Simulation summary

gaseous Mo(CO)5(py), name: pentacarbonyl(pyridine)molybdenum | ωB97X-D3(BJ) | shortest centre–ligand Mo–C bond distance 1.979 Å | longest Mo(center)–C(ligand) distance 2.049 Å | distance between the molybdenum and nitrogen atoms 2.301 Å | smallest ∠(C–Mo–C) 89 degrees | max. bond angle C-Mo-C 178 degrees | minimum bond angle θ(C–Mo–N) 91 degrees